First-principles data

1. Si0.39N0.34H0.27 glass (2.230 g/cm3): r2SCAN+rVV10 (remark: a learned potential made the glass) E-modulus 103 GPa, average bond length 1.815 Å, ΔEf -0.611 eV/atom, pressure P 0.11 GPa
2. Si0.57H0.43 glass (1.769 g/cm3): r2SCAN+rVV10 (remark: a learned potential made the glass) E-modulus 46.7 GPa, average atomic coordination 3.99, average bond length 2.343 Å, ΔEf 0.156 eV/atom, pressure P 0.82 GPa
3. Si0.54N0.25H0.21 glass (2.555 g/cm3): r2SCAN+rVV10 (remark: a learned potential made the glass) E-modulus 143 GPa, average atomic coordination 3.69, average bond length 2.011 Å, ΔEf -0.303 eV/atom, pressure P 4.6 GPa
4. Si83H11O6 glass (2.188 g/cm3): r2SCAN+rVV10 (remark: a learned potential made the glass) E-modulus 92.5 GPa, average atomic coordination 3.83, average bond length 2.298 Å, ΔEf -0.0168 eV/atom, pressure P 0.84 GPa
5. amorphous Ge44As16In9Se31: r2SCAN+rVV10 (remark: a learned potential made the glass) E-modulus 42.3 GPa, average atomic coordination 3.35, ΔEf -0.0945 eV/atom
6. Si0.66N0.34 glass (2.338 g/cm3): r2SCAN+rVV10 (remark: a learned potential made the glass) E-modulus 136 GPa, average atomic coordination 3.57, average bond length 2.032 Å, ΔEf -0.422 eV/atom, pressure P -5.1 GPa
7. B74Si17O9 glass (2.063 g/cm3): r2SCAN+rVV10 (remark: a learned potential made the glass) E-modulus 161 GPa, average bond length 1.847 Å, ΔEf 0.0257 eV/atom, pressure P -4.8 GPa
8. Si0.74B0.07N0.09H0.1 glass (2.153 g/cm3): r2SCAN+rVV10 (remark: a learned potential made the glass) E-modulus 103 GPa, average bond length 2.235 Å, ΔEf 0.116 eV/atom, pressure P -2.3 GPa
9. Si0.49N0.11H0.4 glass (1.806 g/cm3): r2SCAN+rVV10 (remark: a learned potential made the glass) E-modulus 50.1 GPa, average bond length 2.164 Å, ΔEf -0.0826 eV/atom, pressure P 0.47 GPa
10. Si0.37C0.29H0.34 glass (2.131 g/cm3): r2SCAN+rVV10 (remark: a learned potential made the glass) E-modulus 119 GPa, average bond length 1.915 Å, ΔEf 0.0658 eV/atom, pressure P -2.0 GPa
11. amorphous N55Si45 at 2.895 g/cm³: r2SCAN+rVV10 (remark: a learned potential made the glass) E-modulus 244 GPa, average bond length 1.784 Å, ΔEf -0.997 eV/atom, pressure P -6.6 GPa
12. Si0.7C0.08N0.22 glass (2.207 g/cm3): r2SCAN+rVV10 (remark: a learned potential made the glass) E-modulus 119 GPa, average bond length 2.100 Å, ΔEf -0.110 eV/atom, pressure P -5.5 GPa